compound	symmetry	method	remark	result
BaCo₄N₂	P1̄, No. 2	r2SCAN meta-GGA	the magnetic order is undecided	maximum magnetic moment on an individual atom 1.99 Bohr magnetons; spontaneous magnetization 0.82 T; abs((N_↑ − N_↓)/(N_↑ + N_↓)) at EF 46 %; energy of the lowest non-ferromagnetic order relative to the ferromagnetic state 0.0 meV per magnetic atom
In₂Cr₂O₇	Cc, No. 9	r2SCAN meta-GGA	-	magnetic moment per atom 0.36 μB/atom
BaBiSnF₇	P2₁2₁2₁, No. 19	r2SCAN+rVV10	-	heat of formation -3.09 eV atom⁻¹
Ba₄Be₄Si₁₉	P4₂mc, No. 105	r2SCAN meta-GGA	-	density ρ 3.46 g/cm^3; energy relative to competing phases 3 meV/atom; E_coh 4.36 eV atom⁻¹
AlB₃C₃	R3̄c, No. 167	derived from diffusion Monte Carlo on cohesion (with LDA's fixed nodes) and from the RPA on formation and cohesion (on r2SCAN's orbitals)	-	amount by which the random phase approximation underestimates the cohesive energy 0.42 eV atom⁻¹
Li4O	I41/amd	r2SCAN meta-GGA	-	heat of formation -1.01 eV atom⁻¹
LiNiOF	Pmmn, No. 59	r2SCAN+U	-	stabilisation energy of spiral magnetic order with respect to the lowest-energy collinear order 0.0 meV per magnetic atom; spin-spiral rotation angle per unit length 0 ° per nm; deviation from collinearity of the nearest mutually rotated spins in the spin spiral 0.00 degrees; share of the cost of twisting the spins removed by exchange frustration 100 %
CuCoCr₂Te₆	P4̄m2, No. 115	r2SCAN+rVV10	-	heat of formation -0.30 eV atom⁻¹
TeI₄	C2/c, No. 15	r2SCAN+rVV10	-	V/N 41.4 Å³/atom
Fe₁₇O₂₄	Pm, No. 6	r2SCAN+U	-	bulk modulus 169 GPa
P₄S₁₀	P1̄, No. 2	r2SCAN+rVV10	-	magnetic moment per atom 0.00 μB/atom
Sc₂Au₃P₄	Cm, No. 8	r2SCAN+rVV10	-	heat of formation -0.70 eV atom⁻¹